First-principles data

Ca$_2$IrPd$_3$Sn$_4$ (P$\bar{4}$m2), strontium on the calcium site, 1 in every 8 substituted
functional: DFT-r2SCAN
lattice constant a: 4.419 Å
lattice constant c: 11.28 Å
mean distance from the doped site to its 16 nearest neighbours: 3.502 Å
change in volume per atom: 0.703 %